Q: What does anisotropic Eliashberg theory in r2SCAN give for the Sc-Zr-Nb-Cu compound ScZrNb<sub>4</sub>Cu<sub>3</sub> (space group P4/nmm) (spin-orbit: if heavy)?
A: The anisotropic Migdal–Eliashberg critical temperature T<sub>c</sub> (r²SCAN, SOC-corrected where applicable) is 14.0 K.

Task: estimate the r2SCAN meta-GGA result for Li<sub>2</sub>Lu<sub>2</sub>CO<sub>2</sub> (space group R-3m).
Answer: crystallographic density D<sub>x</sub> 8.34 g/cm^3, energy relative to competing phases 25 meV per atom and cohesive energy E<sub>c</sub> 5.56 eV per atom